Within harmonic transition-state theory on optB88-vdW//rev-vdW-DF2, *CH₃C(O)CHC(CH₂)O + *O → *CH₂C(O)CHC(CH₂)O + *OH on Rh(211) (remark: the same calculation in rev-vdW-DF2 missed its lab check on barriers; the barrier may be too low, as DFT didn't follow the whole path) is found to have a log10 k_fwd (s⁻¹ per site, unit coverages) at 200 °C of 3.7, a log10 k_fwd (s⁻¹ per site, unit coverages) at 300 °C of 5.2, a log10 k_fwd (s⁻¹ per site, unit coverages) at 400 °C of 6.3 and a log10(k_rev/s⁻¹) at 300 °C, per site at unit coverages of 2.7. Within harmonic transition-state theory on optB88-vdW//rev-vdW-DF2, the bond scission of adsorbed CHNH that gives HCN* and H* on molybdenum (321) (remark: the same calculation in rev-vdW-DF2 missed its lab check on barriers) is found to have a log10 k_fwd (s⁻¹) at 200 °C of 2.3, a log10 k_fwd (s⁻¹) at 300 °C of 4.2, a log10 k_fwd (s⁻¹) at 400 °C of 5.6 and a log10(k_rev/s⁻¹) at 300 °C, per site at unit coverages of -3.7. Within harmonic transition-state theory on r2SCAN+rVV10//rev-vdW-DF2, the bond scission of adsorbed CH₃CO that gives CH₂CO* and H* on cobalt (0001) (remark: the same calculation in rev-vdW-DF2 missed its lab check on barriers) is found to have a log10 k_fwd (s⁻¹) at 200 °C of 4.6, a log10 k_fwd (s⁻¹) at 300 °C of 6.0, a log10 k_fwd (s⁻¹) at 400 °C of 7.0 and a log10(k_rev/s⁻¹) at 300 °C, per site at unit coverages of 7.0. Within harmonic transition-state theory on r2SCAN+rVV10//rev-vdW-DF2, the reaction Ru(cyclo[C(C(CH3)2)CHCHC(CH3)CHCH])* → Ru* + cyclo[C(C(CH3)2)CHCHC(CH3)CHCH]* on Ru(10-11) (remark: the same calculation in rev-vdW-DF2 missed its lab check on barriers) is found to have a log10 k_fwd (s⁻¹) at 200 °C of -1.5, a log10 k_fwd (s⁻¹) at 300 °C of 0.9, a log10 k_fwd (s⁻¹) at 400 °C of 2.6 and a log10(k_rev/s⁻¹) at 300 °C, per site at unit coverages of 0.1. Within harmonic transition-state theory on RPBE//rev-vdW-DF2, the reaction CH2N* → HCN* + H* on Si-terminated tetragonal WSi2(112) (remark: the barrier may be too low, as DFT didn't follow the whole path) is found to have a log10 k_fwd (s⁻¹) at 200 °C of -0.5, a log10 k_fwd (s⁻¹) at 300 °C of 1.9 and a log10 k_fwd (s⁻¹) at 400 °C of 3.7. the bond scission of adsorbed AlHCl₂ that gives AlHCl* and Cl* on iridium (111) was studied in harmonic transition-state theory on RPBE//rev-vdW-DF2 (remark: a bond is so stretched that an adsorbate may be little more than its pieces), where its log10 k_fwd (s⁻¹) at 200 °C equals 8.8, its log10 k_fwd (s⁻¹) at 300 °C equals 9.5, its log10 k_fwd (s⁻¹) at 400 °C equals 10.0 and its log10(k_rev/s⁻¹) at 300 °C, per site at unit coverages equals 11.0. the dissociation of SiF₃CH₃* into SiF₂CH₃* and F* on the Si-terminated (112) surface of tetragonal MoSi₂ precovered with 14.5 F atoms/nm² (1.24 nm² surface supercell) was studied in harmonic transition-state theory on r2SCAN+rVV10//rev-vdW-DF2 (remark: the same calculation in rev-vdW-DF2 missed its lab check on clean surfaces' barriers; the surface itself rearranges; the layer rearranges into a lower form than its reference; an adsorbed state may be short-lived; the layer has a lower arrangement that the search missed; counts from the reactant's rearranged layer; the top may be too high, as its layer is in a higher form than the reactant's; may include a further rebuilding of the surface), where its log10 k_fwd (s⁻¹) at 200 °C equals -15.7, its log10 k_fwd (s⁻¹) at 300 °C equals -10.9 and its log10 k_fwd (s⁻¹) at 400 °C equals -7.5. the dissociation of Mo(NH)(CO)* into Mo(NH)* and CO* on Mo/N-terminated β-Mo₂N(001) was studied in harmonic transition-state theory on rev-vdW-DF2 (remark: this method missed its lab check on barriers; an earlier saddle may be higher), where its log10 k_fwd (s⁻¹) at 200 °C equals 6.8, its log10 k_fwd (s⁻¹) at 300 °C equals 7.9 and its log10 k_fwd (s⁻¹) at 400 °C equals 8.7.